First-principles data

Q: What does DFT-HSE06 give for trigonal Nb$_3$V$_2$CN$_4$ (space group P3m1, trigonal)?
A: The formation energy per atom is -1.02 eV atom⁻¹.